DFT results

Formula & Space group & Case & Method & Theoretical minimum vertical band gap [eV] \\
\hline
InGaS$_2$ (indium gallium sulfide) & P6$_3$mc & nanosheet, 4 layers & DFT (LDA) & 0.670 \\